Within DFT (r2SCAN), the (10-11) surface of LaMg3Ga2 (space group P6/mmm) is found to have a γ_surf of 0.89 J m-2.